Simulation summary

monoclinic Al₅GaSb₆ [Cm], (010)-oriented surface, t_film = 19.8 Å by SevenNet-l3i5 (machine-learned potential) -> γ_surf 0.48 J m-2
chalcopyrite AGS [I-42d], (110)-oriented surface, t_film = 6.0 Å by HSE06@PBE -> calculated band gap Eg 2.84 eV [measured: bulk AgGaS2 (I-42d): band gap = 2.76 eV (298 K)]
trigonal NiCuSb₂ [P-3m1], neutral V_{Sb} defect, vs. pure elements, 36 atoms/cell by PET-OMat-S (machine-learned potential) -> defect formation enthalpy ΔHf 1.41 eV
CaF2-type platinum dialuminide, (110)-oriented surface, t_film = 12.6 Å by GGA-PBE -> vacuum work function 4.50 eV
tetragonal TiVMnFe [P4mm] by AM05 (remark: doubtful) -> DOS within ~0.2 eV of EF 0.287 states/eV per atom
AgIn [P-6m2] by GGA-PBE -> formation energy per atom 0.02 eV atom⁻¹
cubic Hf₄C₃N [Pm-3m], Y_{Hf} defect (next to 4 C and 2 N), 6.25% Y substitution by GGA-PBEsol -> DOS within ~0.4 eV of EF 0.186 states/eV per atom
orthorhombic W₅Mo [Cmmm], (010)-oriented surface, t_film = 4.5 Å by SevenNet-0 (machine-learned potential) -> γ_surf 2.91 J m-2
VTeSe, Ta substituting for V in a sheet, 25% Ta by GGA-PBE -> vacuum work function 4.86 eV
hexagonal KBa₃ [P6₃/mmc] by r²SCAN -> formation energy per atom 0.11 eV atom⁻¹
orthorhombic HfWTi₂O₈ [Pmm2], vanadium atom occupying a Ti lattice site (site 1 of 2), substituted fraction x = 1/4 by GGA-PBEsol -> lattice parameter a 3.923 Å, b-axis lattice constant 6.192 Å, c-axis lattice parameter 8.907 Å, average of the 5 shortest interatomic distances from the doping site 1.926 Å, volume change per atom 4.405 %
tetragonal Ba₂IrO₄ [I4/mmm], (001)-oriented surface, t_film = 6.5 Å by r²SCAN -> γ_surf 0.49 J m-2